First-principles data

* ordered Sn₁.₅Ge₁.₅N₄ (R3): SevenNet-l3i5 (machine-learned potential) average volume per atom 13.6 Å³ per atom
* YSi2VO8 (I-4m2), on the lattice of InSi2VO8: PBEsol0 computed lowest direct bandgap 3.031 eV